PET-OMat-S (machine-learned potential) predicts that MoWB4 [R3m] has a relative energy vs. the R-3m ordering with 14% heteroatomic pairs of -1.082 meV/atom.